Task: estimate the PBEsol result for SnPbSi3Ge5 (P1).
Answer: excess enthalpy over a mechanical mixture of C2 Sn2Si3Ge5 and C2 Pb2Si3Ge5 0.850 meV per atom